Simulation summary

Within r2SCAN, trigonal ruthenium aluminum germanide (Ru3Al2Ge) (P-3m1, #164) is found to have an enthalpy of formation of -0.60 eV atom⁻¹.
Within OFR2, triclinic ordered TiGe0.125Si0.875 (P-1, #2) is found to have an enthalpy of formation of -0.74 eV atom⁻¹.
Within r2SCAN, triclinic ordered ZrGe0.25Si1.75 (P-1, #2) is found to have an enthalpy of formation of -0.65 eV atom⁻¹.
tetragonal copper magnesium indium sulfide (Cu2MgIn2S5) (I-42d, #122) was studied in r2SCAN+rVV10, where its enthalpy of formation equals -0.83 eV atom⁻¹.
Within r2SCAN+rVV10, orthorhombic samarium telluride (Sm2Te3) (Immm, #71) is found to have an enthalpy of formation of -1.67 eV atom⁻¹.
Within r2SCAN+rVV10, orthorhombic In2Te2S (Imm2, #44) is found to have an enthalpy of formation of -0.49 eV atom⁻¹.
stannite Cu2HgSnTe4 was studied in r2SCAN+rVV10, where its enthalpy of formation equals -0.17 eV atom⁻¹.
Within r2SCAN+rVV10, CdAl2Sb2Te (P3m1) is found to have an enthalpy of formation of -0.32 eV atom⁻¹.